According to r2SCAN+U, PuLuRa2O6 [#225] has a Pu 5f electron count per atom (filled states) of 4.6, a DOS-weighted average of E − E_VBM over occupied Pu 5f states of -1.58 eV, an O 2p electron count per atom (filled states) of 4.9 and a DOS-weighted average of E − E_VBM over occupied O 2p states of -2.01 eV.

According to r2SCAN+U, Ba4Fe2PtO10 [Cmce] has a Ba 5p electron count per atom (filled states) of 5.9, a DOS-weighted average of E − E_VBM over occupied Ba 5p states of -11.41 eV, a Fe 3d electron count per atom (filled states) of 5.7, a DOS-weighted average of E − E_VBM over occupied Fe 3d states of -5.87 eV, a Pt 5d electron count per atom (filled states) of 7.6 and a DOS-weighted average of E − E_VBM over occupied Pt 5d states of -4.12 eV.

At the r2SCAN level, BaLaB12 [Fm-3m] shows a B 2p electron count per atom (filled states) of 2.5 and a centroid of the occupied B 2p PDOS (EF = 0) of -5.27 eV.

At the r2SCAN level, Cr4RuPd [F-43m] shows a Cr 3d electron count per atom (filled states) of 5.2, a centroid of the occupied Cr 3d PDOS (EF = 0) of -2.45 eV, a Ru 4d electron count per atom (filled states) of 7.3, a centroid of the occupied Ru 4d PDOS (EF = 0) of -2.86 eV, a Pd 4d electron count per atom (filled states) of 9.1 and a centroid of the occupied Pd 4d PDOS (EF = 0) of -4.06 eV.

At the r2SCAN level, AlMgYCa [#99] shows an Y 4d electron count per atom (filled states) of 2.4, a centroid of the occupied Y 4d PDOS (EF = 0) of -1.45 eV, an Al 3p electron count per atom (filled states) of 2.7 and a centroid of the occupied Al 3p PDOS (EF = 0) of -1.63 eV.

At the r2SCAN level, YCa2SrS4 [#10] shows an Y 4d electron count per atom (filled states) of 2.0, a S 3p electron count per atom (filled states) of 5.2 and a centroid of the occupied S 3p PDOS (EF = 0) of -4.72 eV.

At the r2SCAN+U+rVV10 level, CH2CoO3 [#148] shows a Co 3d electron count per atom (filled states) of 7.2, a DOS-weighted average of E − E_VBM over occupied Co 3d states of -2.33 eV, a H 1s electron count per atom (filled states) of 0.6, a DOS-weighted average of E − E_VBM over occupied H 1s states of -6.60 eV, a C 2p electron count per atom (filled states) of 2.0 and a DOS-weighted average of E − E_VBM over occupied C 2p states of -7.20 eV.

According to r2SCAN+U+rVV10, Sn2FeO2Cl2 [#12] has an O 2p electron count per atom (filled states) of 5.0, a DOS-weighted average of E − E_VBM over occupied O 2p states of -4.09 eV, a Cl 3p electron count per atom (filled states) of 5.5 and a DOS-weighted average of E − E_VBM over occupied Cl 3p states of -3.19 eV.

According to r2SCAN, Au3Mg2 [#139] has an Au 5d electron count per atom (filled states) of 9.8 and a centroid of the occupied Au 5d PDOS (EF = 0) of -4.80 eV.

At the r2SCAN level, Sc6CS5 [#12] shows a Sc 3d electron count per atom (filled states) of 1.9, a C 2p electron count per atom (filled states) of 3.5, a centroid of the occupied C 2p PDOS (EF = 0) of -2.97 eV, a S 3p electron count per atom (filled states) of 4.8 and a centroid of the occupied S 3p PDOS (EF = 0) of -5.34 eV.

At the r2SCAN level, Ga2Rh2MgLa [#164] shows a La 5d electron count per atom (filled states) of 2.0, a centroid of the occupied La 5d PDOS (EF = 0) of -2.03 eV, a La 4f electron count per atom (filled states) of 0.1, a centroid of the occupied La 4f PDOS (EF = 0) of -1.56 eV, a Rh 4d electron count per atom (filled states) of 8.5 and a centroid of the occupied Rh 4d PDOS (EF = 0) of -2.47 eV.

According to r2SCAN+U, Cr3TiP6O24 [#1] has an O 2p electron count per atom (filled states) of 4.9 and a DOS-weighted average of E − E_VBM over occupied O 2p states of -3.21 eV.